First-principles data

Au₅InSb₂ (P2₁/m) / r2SCAN meta-GGA / average volume of gold atoms by Bader partitioning 21.6 Å3 / average volume of indium atoms by Bader partitioning 22.9 Å3 / average volume of antimony atoms by Bader partitioning 23.1 Å3
NaMgSb (P4/nmm) / r2SCAN+rVV10 / average volume of sodium atoms by Bader partitioning 11.2 Å3 / average volume of magnesium atoms by Bader partitioning 7.4 Å3 / average volume of antimony atoms by Bader partitioning 62.7 Å3
AgMgF4 (P21/c) / r2SCAN meta-GGA / average volume of silver atoms by Bader partitioning 15.1 Å3 / average volume of magnesium atoms by Bader partitioning 4.5 Å3 / average volume of fluorine atoms by Bader partitioning 13.8 Å3
Ba₃Po₂Se (P3̄m1) / r2SCAN+rVV10 / average volume of barium atoms by Bader partitioning 29.9 Å3 / average volume of polonium atoms by Bader partitioning 58.6 Å3 / average volume of selenium atoms by Bader partitioning 46.2 Å3